1. W (Pm-3n), A15 structure, in shear on (001) along [110], other stresses relaxed: r2SCAN (remark: the structure may change to another form before the highest stress; past the first instability in r2SCAN) bond length d of the most stretched W–W pair at a shear strain of 45.5% 3.410 angstrom
2. clean platinum (111) surface, ordered monolayer of the carboxylic acid C12H25NO2 (R-COOH → RCOO* + ½ H2, R = 11-aminoundecyl): optB88-vdW on rev-vdW-DF2 geometries (remark: not checked against measurements; a small difference, which magnifies errors) differential reaction energy per molecule from 3.75 to 4.28 molecules/nm² (negative = favorable) -1.5 eV, differential reaction energy per molecule from 4.28 to 5.00 molecules/nm² (negative = favorable) -1.7 eV
3. amorphous In-Zn oxide (In:Zn = 1:2), O atom (neighbours Zn at 1.99 Å (which has 4 O), Zn at 2.01 Å (4 O), Zn at 2.01 Å (4 O), In at 2.08 Å (4 O); 2.63 Å from the defect) at an O vacancy (charge 0; the missing O was bonded to 2 In and 1 Zn; nearest metals In at 1.6 Å, Zn at 1.6 Å, In at 2.1 Å, Zn at 2.9 Å and Zn at 3.2 Å): r2SCAN with half a core hole (remark: such values missed their lab check; a learned potential made the glass) chemical shift of the O K absorption edge onset vs. the same atom with the defect absent -1.05 eV, centre-of-gravity shift of the O K-edge absorption spectrum with respect to the same atom in the defect-free cell -0.29 eV
4. ScI3_ad on the Al3Sc(111) facet terminated by both Al and Sc and already bearing CH3 at a surface density of 8.6 nm⁻², surface cell area 1.16 nm²: r2SCAN+rVV10//rev-vdW-DF2 (remark: the same calculation in rev-vdW-DF2 missed its lab check on clean surfaces) adsorption energy, with more negative values meaning stronger binding -1.55 eV
5. β-Si3N4(0001) surface with 6.0 NH2/nm² and 6.0 NH/nm², reaction N-H* + GeF4 → N-GeF3* + HF (first ligand exchange), 1.50 nm² supercell: HSE06-D3(BJ)//r2SCAN+rVV10 post-reaction slab LUMO (vs. vacuum, any volatile product removed) -1.29 eV
6. rearranged form of amorphous HfO2 with F, then modified (O replaced by 2 F: 2.5 per nm²), recoil ejection of HfF4 from the surface, kick along the outward normal to the group HfF4 as a whole with ligands that it shared with its neighbours, which has 1 Hf-F, 1 Hf-O and 3 F-Hf bonds to the surface and whose Hf lies 1.86 Å below the highest atom, 1.19 nm² cell at 0 K, one trajectory after a recoil of 9.157 eV: r2SCAN molecular dynamics (remark: may be off, as the trajectory didn't conserve energy well; a learned potential made the glass) magnetisation integrated within the HfF4 group's atomic spheres at t = 20.04 fs 0.00 Bohr magnetons, magnetisation integrated within the HfF4 group's atomic spheres at t = 44.04 fs 0.00 Bohr magnetons, magnetisation integrated within the HfF4 group's atomic spheres at t = 74.04 fs 0.00 Bohr magnetons, magnetisation integrated within the HfF4 group's atomic spheres at t = 116.04 fs 0.00 Bohr magnetons, magnetisation integrated within the HfF4 group's atomic spheres at t = 167.04 fs 0.00 Bohr magnetons, magnetisation integrated within the HfF4 group's atomic spheres at t = 224.04 fs 0.00 Bohr magnetons
7. SiH2I adsorbed on Si-terminated PtSi(011) (axes b < a < c) precovered with 3.8 CH3 per nm², 1.58 nm² cell: rev-vdW-DF2 Bader charge on the adsorbate (net) -0.09 e, change in work function due to adsorption 0.09 eV, highest harmonic vibrational frequency of the adsorbate 2146 cm^-1
8. Ir(111), with a quarter layer of O in fcc hollows (2×2), band of the bend of CH bonded to two C and Ir (mixed with the C-C stretch of CH bonded to two C and Ir; the 4th highest in wavenumber of 6 such; one mode per cell) at the reacting site after the step RuCp2 → Ru(C5H5)* + C5H5*, 1.0 nm² cell: rev-vdW-DF2 (remark: such values missed their lab check in r2SCAN+rVV10; the product may have lower forms) harm. freq. 1053 cm^-1
9. zinc-blende BAs, interstitial W atom (W_i), neutral charge state, defect density 1×10²⁰ cm⁻³: HSE06 (partly with r2SCAN force constants) + T-matrix and Boltzmann transport (remark: the same calculation in r2SCAN missed its lab check; from a small supercell, whose images affect the defect strongly) 300 K lattice thermal conductivity with phonon MFPs boundary-limited to 20 nm 13.2 W/mK, 300 K lattice thermal conductivity with phonon MFPs boundary-limited to 100 nm 24.2 W/mK, 300 K lattice thermal conductivity with phonon MFPs boundary-limited to 1000 nm 35.7 W/mK
10. gaseous In(OH)2, name: dihydroxoindium: G0W0@ωB97X-D3(BJ)//ωB97X-D3(BJ) (remark: not checked against measurements) binding energy of occupied level 1, counted from the highest, with levels of like energy grouped 8.6 eV, binding energy of occupied level 2, counted from the highest, with levels of like energy grouped 11.0 eV, binding energy of occupied level 3, counted from the highest, with levels of like energy grouped 11.4 eV, binding energy of occupied level 4, counted from the highest, with levels of like energy grouped 12.1 eV, binding energy of occupied level 5, counted from the highest, with levels of like energy grouped 12.2 eV, binding energy of occupied level 6, counted from the highest, with levels of like energy grouped 13.0 eV
11. Si2H6* dissociation into SiH3SiH2* and H* on the Si-terminated (112) surface of tetragonal MoSi2 with 16.9 preadsorbed F atoms per nm², surface cell area 1.24 nm²: rev-vdW-DF2 (remark: this method missed its lab check on clean surfaces' barriers; the surface itself rearranges; the layer rearranges into a higher form than its reference, and a lower one may exist; the layer has a lower arrangement that the search missed; may include a further rebuilding of the surface) E_a,rev (from separately adsorbed products) 0.69 eV
12. θ-Al2O3 (C2/m, #12), pair made of Hf on the Al site and Si on the Al site (Hf_Al–Si_Al), charge -1, spin 1/2, on the Al site with 4 O at a mean 1.77 Å and the Al site with 6 O at a mean 1.93 Å, about Cs symmetry, nucleus: Si with 4 O at 1.68 to 2.11 Å, part of the defect, 2.63 Å from the atom with the most spin: HSE06 (remark: the isotropic part lacks core polarization) smallest-magnitude principal value of the ²⁹Si hyperfine tensor -14.9 MHz, intermediate-magnitude principal value of the ²⁹Si hyperfine tensor -15.0 MHz, largest-magnitude principal value of the ²⁹Si hyperfine tensor -18.1 MHz
13. Ni(CH3NC(CH3)NCH2)(Me-amd) adsorbed on Ni(111), Me-amd: N,N'-dimethylacetamidinate: rev-vdW-DF2 (remark: this method missed its lab check) E_f (vs. Ni(s), CH4(g), NH3(g), H2(g)) 7.39 eV
14. wurtzite GaN (P63mc), Ca on Ga's site next to Mn on Ga's site, charge -1, spin 2, about Cs symmetry, nucleus: Mn with 4 N at 1.87 to 2.04 Å, part of the defect and with the most spin: HSE06 (remark: transition-metal guests' couplings missed their lab check; the orbital term is left out, and may be large) A_iso(⁵⁵Mn) -97.4 MHz, uniaxial hyperfine parameter b of manganese-55 (defined by A∥ = a + 2b) 19.4 MHz
15. α-cristobalite SiO2(101) surface with 4.9 single silanol groups per nm², loss peak (mostly the bend of OH bonded to Hf and Si) in the infrared difference spectrum (after less before, reacting groups only, field normal to the surface, 20 cm-1 line width) of the step O-HfCl3* + O → O-HfOCl2* + Cl (earlier: HfCl4 binds at O-H and loses Cl as HCl), cell area 1.6 nm²: r2SCAN+rVV10 (remark: not checked against measurements; the product may have lower forms) per-cell reduction in infrared intensity I_IR, from peak height as a single-line equivalent 140 km/mol
16. gas-phase abstraction Mo((CH3)3CN)2(N(CH3)2)2 + OH → Mo(CH3C(CH2)(CH3)N)((CH3)3CN)(N(CH3)2)2 + H2O: r2SCAN-D4//ωB97X-D3(BJ) (remark: the same calculation in ωB97M-V missed its lab check on activation energies) ΔH‡(298 K) relative to separated reactants on the doublet surface -43.6 kJ mol⁻¹